Calculated properties

the cobalt platinum silicide Co3PtSi8 (Pm-3m) was studied in HISS, where its density of states N(E) averaged over approximately EF ± 0.4 eV equals 0.218 states/eV per atom and its maximum zone-centre vibrational frequency of the computational cell equals 479.8 cm-1.

Within HSE06, Rh3Cu6In2Sn (C2/m) is found to have a density of states N(E) averaged over approximately EF ± 0.4 eV of 0.246 states/eV per atom and a mixing enthalpy with respect to P4/mmm RhCu2In and P4/mmm RhCu2Sn of -9.070 meV atom⁻¹.

intermetallic PdIn (Pm-3m) was studied in SCAN, where its density of states N(E) averaged over approximately EF ± 0.4 eV equals 0.317 states/eV per atom.

the beryllium silver tin telluride BeAg2SnTe4 (I-42m) was studied in PBEsol+D3(BJ), where its density of states N(E) averaged over approximately EF ± 0.4 eV equals 0.285 states/eV per atom.

Within optB86b-vdW, intermetallic Co6ZnGaSn4 (P6/mmm) is found to have a density of states N(E) averaged over approximately EF ± 0.4 eV of 1.049 states/eV per atom, a DOS spin polarization near EF of -45.58 % and a largest local magnetic moment (spin contribution) of 0.698 Bohr magnetons.

Within r2SCAN, intermetallic V2Cr2Mo (Amm2) is found to have a density of states N(E) averaged over approximately EF ± 0.4 eV of 0.726 states/eV per atom, a maximum zone-centre vibrational frequency of the computational cell of 322.6 cm-1 and a mixing enthalpy with respect to I4/mmm V2Cr3 and I4/mmm V2Mo3 of 36.47 meV atom⁻¹.

Within r2SCAN+D3(BJ)-ATM, Ca2Cd2SiGe (Imma) (remark: doubtful) is found to have a density of states N(E) averaged over approximately EF ± 0.4 eV of 0.182 states/eV per atom.

intermetallic TaNbPt2Au8 (C2/m) (constrained to the TaNbPt2Pd8 lattice) was studied in PBEsol, where its density of states N(E) averaged over approximately EF ± 0.4 eV equals 0.639 states/eV per atom.

NiAl2 (Fm-3m) was studied in BLYP (remark: doubtful), where its density of states N(E) averaged over approximately EF ± 0.4 eV equals 0.414 states/eV per atom.

Within HSE06, the vanadium tungsten nitride V5WN6 (P-62m) is found to have a density of states N(E) averaged over approximately EF ± 0.4 eV of 0.134 states/eV per atom.

W3TeSe8 (R-3m) was studied in rVV10, where its density of states N(E) averaged over approximately EF ± 0.4 eV equals 0.802 states/eV per atom, its Voigt–Reuss–Hill shear modulus equals 13.70 GPa, its Young's modulus E in the Hill approximation equals 36.24 GPa, its single-crystal elastic constant C11 equals 67.66 GPa, its single-crystal elastic constant C12 equals 34.49 GPa and its single-crystal elastic constant C13 equals 15.25 GPa.

Within r2SCAN+rVV10, intermetallic ScTiFe4 (F-43m) (remark: doubtful) is found to have a density of states N(E) averaged over approximately EF ± 0.4 eV of 0.424 states/eV per atom, a DOS spin polarization near EF of -5.48 % and a largest local magnetic moment (spin contribution) of 2.518 Bohr magnetons.

Within r2SCAN, LaMn2AlGaC (P4mm) (remark: doubtful) is found to have a density of states N(E) averaged over approximately EF ± 0.4 eV of 0.424 states/eV per atom, a DOS spin polarization near EF of 26.83 % and a largest local magnetic moment (spin contribution) of 2.930 Bohr magnetons.

Within r2SCAN, intermetallic Ti2TaVMn (Fmm2) is found to have a density of states N(E) averaged over approximately EF ± 0.4 eV of 1.069 states/eV per atom, a DOS spin polarization near EF of -37.46 % and a largest local magnetic moment (spin contribution) of 1.744 Bohr magnetons.

Within vdW-DF2, A15 Nb3Pt is found to have a density of states N(E) averaged over approximately EF ± 0.4 eV of 1.131 states/eV per atom.

Within r2SCAN+SOC, LaAgZnGa2 (F222) is found to have a density of states N(E) averaged over approximately EF ± 0.4 eV of 0.384 states/eV per atom.